DFT results

Calculations on the [In(C4H4O6)(OH)(H2O)2] species in an aqueous medium (distorted octahedral, singlet, ligand bound by 1 alcohol OH and 2 carboxyl O, protonated at alcohol O and coordinated alcohol O; ligand, in any protonation state: L-tartrate) with B3LYP-D4/C-PCM with no outer waters yield a d(In–O_carboxyl) of 2.184 angstrom, a bond length from In to the ligand's alcohol OH of 2.292 Å, an In–OH distance of 2.046 angstrom, a shortest In–Ow bond distance of 2.253 angstrom and a d_max(In–OH2) of 2.258 angstrom.
Calculations on a Ga atom (bonded to 4 O; 3.63 Å from the defect) at an O vacancy holding one H (charge +1; as H on metal; the missing O was bonded to 2 Ga and 2 Zn; nearest metals Ga at 1.7 Å, Zn at 2.5 Å, Zn at 2.7 Å, Zn at 3.4 Å and Ga at 3.6 Å) in Ga-Zn-O in the amorphous phase (Ga:Zn at. ratio 1:2) with LAK on r²SCAN geometries (remark: such values missed their lab check; a learned potential made the glass; includes a lasting rearrangement of the glass) yield a quadrupole interaction constant C_Q of the ⁷¹Ga nucleus of 19.1 MHz.
With optB88-vdW//rev-vdW-DF2, we obtain for the elementary step CH3N* → CH3* + N* at the Co/Si-terminated (100) surface of CoSi (remark: the same calculation in rev-vdW-DF2 missed its lab check) an Ea from the adsorbed reactant of 1.60 eV.
With hybrid DFT (HSE06), we obtain for Zn on C's site in 4H-SiC (space group P63mc) (4H polytype, hexagonal (h) C site, charge +1, 3 unpaired electrons) (remark: its small supercell probably lowers the symmetry; from a small supercell, whose images affect the defect strongly) a Zn self-force constant along the softest principal axis of 15.5 eV/Å², a Zn self-force constant in the principal direction of intermediate stiffness of 16.0 eV/Å² and an on-site spring constant k_max of zinc in the direction of greatest stiffness of 16.0 eV/Å².